When Fe7InN2 in Fm-3m is calculated with GGA-PBEsol, the bulk modulus K is 97 GPa.

When AlGaBaSe<sub>4</sub> in P4/nbm, No. 125 is calculated with r2SCAN meta-GGA, the bulk modulus K is 30 GPa.

We ran r2SCAN meta-GGA on MgTa2Se3S in Pmn21 and found that its bulk modulus K is 85 GPa.

We ran GGA-PBEsol on GaAuCr<sub>4</sub>C<sub>2</sub> in P-6m2, No. 187 and found that its bulk modulus K is 212 GPa.

We ran GGA-PBEsol on Ir<sub>4</sub>CaSi<sub>2</sub> in P4<sub>2</sub>/mnm, No. 136 and found that its bulk modulus K is 221 GPa.

We ran GGA-PBEsol on Cu<sub>2</sub>NiCo in P2/m, No. 10 and found that its bulk modulus K is 198 GPa.

We ran PET-OMat-S (machine-learned potential) on Nb<sub>2</sub>AsP in Imm2, No. 44 and found that its bulk modulus K is 172 GPa.

We ran EAM (force field) on Co<sub>2</sub>Pt<sub>5</sub>Fe<sub>3</sub> in P2/m, No. 10 and found that its bulk modulus K is 222 GPa.